{"formula": "(100)-oriented Ti5Te surface", "sg": "No. 65", "case": "4.0 Å film", "xc": "r2SCAN", "DOS near EF (about ±0.2 eV) [states/eV per atom]": 1.322}